Calculated properties

* La2PtGe3 in Pmm2: DFT-r2SCAN a 4.309 Å, lattice parameter b 4.427 Å, unit cell dimension c 7.330 Å, mass density 8.202 g cm⁻³, mean distance to the closest neighbouring atom 2.723 Å, mean Ge–neighbor distance (3 nearest neighbors) 2.509 Å
* TiIn3 in I4/mmm: r2SCAN+D3(BJ) atomic volume 21 A^3/atom
* monoclinic Cd₂ZnSeSTe in No. 5: Stillinger-Weber (force field) transverse elastic wave velocity in the polycrystal 2.341 km/s, Debye temperature derived from elastic moduli 259.4 K
* orthorhombic YPd in No. 63, +1.2% uniaxial strain along [010]: HSE03 lowest optical-branch frequency at the BZ center (negative for an imaginary mode) 89.97 cm-1
* LaAu4Sb in F-43m: AM05 (remark: doubtful: the average over energy may be far from the value at the Fermi level itself, and can even change the other way) average DOS within approximately ±0.2 eV of the Fermi level 0.292 states/eV per atom
* orthorhombic Ag₃Sb in No. 59, +0.75% biaxial strain in the (010) plane: PET-OMat-S (machine-learned potential) energy relative to the unstrained structure 0.520 meV/atom, mean in-plane stress (negative in compression) 0.586 GPa
* rhombohedral K₃InCl₆ in No. 148: vdW-DF3-opt1 harmonic mean of the directional hole effective masses 5.135 m₀
* monoclinic Ta₁₀MoW in No. 12, -0.75% biaxial strain in the (001) plane: DFT-r2SCAN distance from molybdenum to the furthest atom in its first coordination sphere 2.833 Å, (001) out-of-plane strain 0.836 %